First-principles data

| Formula | Space group | Theory | Average distance between Cr and its 14 nearest neighbours [Å] |
|---|---|---|---|
| Mn12W2CrFe | Imm2 | GGA-PBEsol | 2.621 |